{"compound": "disordered RuO2 adlayer on Ru(0001) with surface OH coverage of 3.8 per nm² (model of native RuOx on Ru)", "system": "tetrakis(dimethylamido)hafnium adsorbed on a full inhibitor layer of butanethiol (bound by BuSH + OH* → C4H9S* + H2O; 3.8 per nm²), surface cell area 1.57 nm², p = 10 Pa", "method": "transition-state theory on rev-vdW-DF2//r²SCAN+rVV10", "remark": "not checked against measurements; its electronic state is in doubt; one patch of a glass that a learned potential made; with estimated vibrations", "log10(equilibrium coverage) of the molecularly adsorbed species at 250 °C, as a fraction of sites and with reactions neglected": -9.0}
{"compound": "methylated amorphous SiO2 with 2.8 × 10¹⁴ Si-CH3/cm² and 1.4 × 10¹⁴ OH/cm² (SiOCH model)", "system": "trihydrido(trimethylamine)aluminium adsorbed on a full inhibitor layer of (dimethylamino)trimethylsilane (bound by SiMe3(NMe2) + H* → SiC3H9* + C2H7N; 0.7 per nm²), surface cell area 1.45 nm², p = 10 Pa", "method": "transition-state theory on rev-vdW-DF2//r²SCAN+rVV10", "remark": "not checked against measurements; one patch of a glass that a learned potential made; the slab may have a lower form; with estimated vibrations", "log10(equilibrium coverage) of the molecularly adsorbed species at 250 °C, as a fraction of sites and with reactions neglected": -8.3}
{"compound": "clean Cu(100)", "system": "RuO4 adsorbed, surface cell area 1.01 nm², p = 10 Pa", "method": "transition-state theory on optB88-vdW//r²SCAN+rVV10", "remark": "not checked against measurements", "log10(equilibrium coverage) of the molecularly adsorbed species at 250 °C, as a fraction of sites and with reactions neglected": 0.0}
{"compound": "clean W(110)", "system": "MoOF4 adsorbed on a full inhibitor layer of butanethiol (bound by BuSH → C4H9S* + ½ H2; 6.1 per nm²), less one molecule per cell,, surface cell area 1.48 nm², p = 10 Pa", "method": "transition-state theory on optB88-vdW//r²SCAN+rVV10", "remark": "not checked against measurements; it binds more strongly between the inhibitors; the adsorbed precursor is ionized, so this holds only at about one per cell; the reference layer relaxed to a lower form; with estimated vibrations", "log10(equilibrium coverage) of the molecularly adsorbed species at 400 °C, as a fraction of sites and with reactions neglected": -0.5}
{"compound": "amorphous HfO2 (6.7 OH/nm²) after the reaction Ru(dmbd)(CO)3 → Ru(dmbd)(CO)2* + CO", "system": "H2 adsorbed, surface cell area 1.19 nm², p = 10 Pa", "method": "transition-state theory on rev-vdW-DF2//r²SCAN+rVV10", "remark": "not checked against measurements; one patch of a glass that a learned potential made; the precursor's own reaction is doubtful", "log10(equilibrium coverage) of the molecularly adsorbed species at 250 °C, as a fraction of sites and with reactions neglected": -8.3}
{"compound": "TiN(111) + 1 ML O (next-layer N sites) + 1/3 ML H (on O)", "system": "tricarbonyl(trimethylenemethane)ruthenium adsorbed on a full inhibitor layer of 3-hexyne (bound by hexyne + H* → C6H11*; 3.1 per nm²), less one molecule per cell,, surface cell area 1.62 nm², p = 10 Pa", "method": "transition-state theory on r²SCAN+rVV10", "remark": "not checked against measurements; with estimated vibrations", "log10(equilibrium coverage) of the molecularly adsorbed species at 250 °C, as a fraction of sites and with reactions neglected": -9.3}
{"compound": "clean Ru(0001)", "system": "bis(hexafluoroacetylacetonato)copper adsorbed, surface cell area 1.57 nm², p = 10 Pa", "method": "transition-state theory on optB88-vdW//r²SCAN+rVV10", "remark": "not checked against measurements; crowded by its periodic images; the adsorbed molecule has a nearly broken bond", "log10(equilibrium coverage) of the molecularly adsorbed species at 250 °C, as a fraction of sites and with reactions neglected": 0.0}
{"compound": "amorphous MoO3 surface bearing 4.1 OH groups per square nanometer, a model of the native oxide on Mo metal", "system": "bis(ethylcyclopentadienyl)ruthenium adsorbed on a full inhibitor layer of pyridine (bound by pyridine → C5H4N* + H*; 2.0 per nm²), surface cell area 1.46 nm², p = 10 Pa", "method": "transition-state theory on HSE06-D3(BJ)//r²SCAN+rVV10", "remark": "not checked against measurements; a structure isn't fully relaxed; one patch of a glass that a learned potential made; with estimated vibrations", "log10(equilibrium coverage) of the molecularly adsorbed species at 250 °C, as a fraction of sites and with reactions neglected": -6.7}
{"compound": "a-Si3N4 with 4.3 NH2/nm² and 4.3 NH/nm²", "system": "bis(ethylcyclopentadienyl)ruthenium adsorbed on a full inhibitor layer of (3-aminopropyl)triethoxysilane (bound by APTES → SiC9H22NO3* + H*; 1.7 per nm²), less one molecule per cell,, surface cell area 1.16 nm², p = 10 Pa", "method": "transition-state theory on ωB97M-V//r²SCAN+rVV10", "remark": "not checked against measurements; one patch of a glass that a learned potential made; the slab has a lower form; with estimated vibrations", "log10(equilibrium coverage) of the molecularly adsorbed species at 250 °C, as a fraction of sites and with reactions neglected": -1.9}
{"compound": "bare Mo(110)", "system": "MoCl5 adsorbed on a full inhibitor layer of butyltrihydroxysilane (bound by Si(nBu)(OH)3 → SiC4H11O3* + ½ H2; 5.2 per nm²), less one molecule per cell,, 1.54 nm² cell, gas at 10 Pa", "method": "transition-state theory on optB88-vdW//r²SCAN+rVV10", "remark": "not checked against measurements; each molecule is taken to wait as the bound ion; the adsorbed precursor is ionized, so this holds only at about one per cell; the reference layer relaxed to a lower form; with estimated vibrations", "log10(equilibrium coverage) of the molecularly adsorbed species at 400 °C, as a fraction of sites and with reactions neglected": -0.9}
{"compound": "amorphous Al2O3 with 7.2 OH per nm²", "system": "Mo(CO)6 adsorbed on a full inhibitor layer of trimethoxy(phenyl)silane (bound by SiPh(OMe)3 + H* → SiC8H11O2* + CH4O; 1.8 per nm²), 1.11 nm² cell, gas at 10 Pa", "method": "transition-state theory on ωB97M-V//r²SCAN+rVV10", "remark": "not checked against measurements; one patch of a glass that a learned potential made; the slab has a lower form; with estimated vibrations", "log10(equilibrium coverage) of the molecularly adsorbed species at 250 °C, as a fraction of sites and with reactions neglected": -6.4}
{"compound": "hydroxylated (0001) face of hexagonal wurtzite ZnO with OH in bridging positions at 5.6 groups per nm²", "system": "HfCl4 adsorbed on a full inhibitor layer of aniline (bound by aniline + OH* → C6H6N* + H2O; 4.9 per nm²), less one molecule per cell,, surface cell area 1.44 nm², p = 10 Pa", "method": "transition-state theory on optB88-vdW//r²SCAN+rVV10", "remark": "not checked against measurements; the polar slab has an unscreened field; with estimated vibrations", "log10(equilibrium coverage) of the molecularly adsorbed species at 250 °C, as a fraction of sites and with reactions neglected": -6.5}